We ran RPBE//r2SCAN+rVV10 on the reaction Zn* + F* + CH3OH(g) → Zn(OCH3)* + HF(g) at a top Zn atom (originally bonded to 4 F and 1 O) on fluorinated wurtzite ZnO (10-10) surface with an F coverage of 11.9 nm⁻² (in-plane supercell area: 1.34 nm2) (remark: not checked against measurements; the surface is metastable, as it has a lower form) and found that its reaction energy of the ligand's uptake is 0.19 eV.
When the elementary step *CH2NH2 → *CH2NH + *H on the Si/Ti-terminated (131) facet of TiSi2 (C54 structure, a < b < c) is calculated with rev-vdW-DF2, the N-H distance in the transition state (breaking bond) is 1.55 Å, the magnitude of the transition state's imaginary frequency (rigid slab) is 744 cm-1, the net Bader charge on the adsorbate in the transition state is -1.14 e and the zero-point correction to the forward barrier is -0.22 eV.
We ran RPBE//rev-vdW-DF2 on bond scission in adsorbed cyclo[CH2CH2CHCHCH] yielding CpH(ads) and H(ads) on RhAl(110) with a terminating layer of Al and Rh and found that its activation barrier from the adsorbed reactant is 0.71 eV.
When adsorbed B2H6 on a bare α-Al2O3 (0001) surface (molecular adsorption, coverage 0.73 nm⁻²) is calculated with HSE06-D3//r2SCAN+rVV10 (remark: not checked against measurements), the adsorption energy (negative if bound) is -0.72 eV.
When the reaction Ru(dmpd)* → Ru(CH3C(CH)CHC(CH2)CH3)* + H* on Ru(0001) (dmpd: 2,4-dimethylpentadienyl) is calculated with rev-vdW-DF2 (remark: this method missed its lab check), the activation barrier from the adsorbed reactant is 0.40 eV.
When oxygen vacancy (V_O) in low-density amorphous InGaZnO4 (ρ = 4.75 g/cm³) (mean over 4 sites with 3 In around the O site, Fermi level at the conduction band minimum, against ½O2) is calculated with HSE06 (remark: a learned potential made the glass; not checked against measurements), the formation energy (charge 0) is 3.08 eV.
We ran r2SCAN+rVV10 on monoclinic P21/c HfO2 with 18.8% cation-site Al doping and 4.69% of O sites vacant for charge compensation (zero external stress, random alloy modelled by one Hf26Al6O61 SQS) (remark: not checked against measurements) and found that its mean optical permittivity is 4.27.
When the elementary step BHOC(CF3)(CHC(CF3)(O))* → BH* + hfac* over Cu(111) (hfac: hexafluoroacetylacetonate) is calculated with r2SCAN+rVV10//rev-vdW-DF2 (remark: the same calculation in rev-vdW-DF2 missed its lab check), the activation barrier from the adsorbed reactant is 1.40 eV.
When the gas-phase dissociative ionization e⁻ + AlH2(NHtBu) → AlH2 + NHtBu⁺ (rearranged) + 2 e⁻ is calculated with CCSD(T)//ωB97X-D3(BJ) (remark: not checked against measurements), the thermochemical threshold energy at 0 K is 9.45 eV.
We ran DD-RSH-CAM on Sn on Se's site in zinc-blende ZnSe in F-43m and found that its emission width at 300 K (electron capture at charge +1) is 0.41 eV.
When the reaction MoCl5 → MoCl4* + Cl* on clean platinum (111) surface (1.07 nm² periodic slab model) is calculated with RPBE//r2SCAN+rVV10 (remark: not checked against measurements; its electronic state is in doubt), the reaction energy (from the separated reactants to the adsorbed products) is -0.41 eV.
When gaseous IrMe(CO)3⁻ (doublet, anion of: tricarbonyl(methyl)iridium) is calculated with ωB97X-D3(BJ), the zero-point energy is 1.643 eV.
When Ge:ZrO2, monoclinic P21/c, with Ge on 6.25% of cation sites and uncompensated V_O on 3.12% of O sites (zero external stress, random alloy modelled by one Zr30Ge2O62 SQS) is calculated with LDA (remark: not checked against measurements), the energy relative to the polar Pca21 phase is -24.8 meV per formula unit.
When an In atom (neighbours O at 2.12, 2.12, 2.17 and 2.20 Å; nearest metal Zn at 3.08 Å; 1.89 Å from the defect) with the most spin in its sphere at an O vacancy (charge +1; the missing O was bonded to 1 In, 1 Ga and 1 Zn; nearest metals Ga at 1.7 Å, In at 1.9 Å, Zn at 2.0 Å, Ga at 3.2 Å and Zn at 3.5 Å) in amorphous phase of In-Ga-Zn-O with 2:1:1 cation stoichiometry is calculated with r2SCAN (remark: not checked against measurements; a learned potential made the glass; this method's Ga and In couplings were 30 to 70% too small in two measured radicals; the isotropic part lacks core polarization; this form is never the stable one in HSE06), the isotropic ¹¹⁵In hyperfine coupling is 2075 MHz, the principal ¹¹⁵In hyperfine value (smallest in size) is 2005 MHz, the principal ¹¹⁵In hyperfine value (middle in size) is 2011 MHz and the principal ¹¹⁵In hyperfine value (largest in size) is 2208 MHz.
We ran r2SCAN+rVV10 on an Sc adatom on suspended graphene with a V4 vacancy (a C atom plus its three nearest neighbours) (at the lowest-energy site) and found that its distance from the sheet's mid-plane is 0.02 Å, its Bader charge of Sc is 1.76 e and its shortest Sc-C distance is 2.05 Å.
When the aqueous conversion of [MoO3Cl2(H2O)]²⁻ (distorted octahedral, singlet) to [MoO3Cl2]²⁻ (trigonal bipyramidal, singlet) (mass-balanced with liquid-phase water) is calculated with r2SCAN-D4/SMD//B3LYP-D4 with no outer waters (remark: not checked against measurements), the standard Gibbs energy change at 25 °C is -0.5 kJ/mol.